{"compound": "BiIn(BO3)2", "space_group": "C2", "system": "(11-1) surface", "method": "r2SCAN meta-GGA", "surface energy per unit area [J/m²]": 0.66}
{"compound": "Ag2HgGeTe3Se", "space_group": "Cm", "method": "derived from HSE06, and from the study of doping limits (r2SCAN+rVV10, against HSE06's band edges)", "doping-limit window width [eV]": 0.39}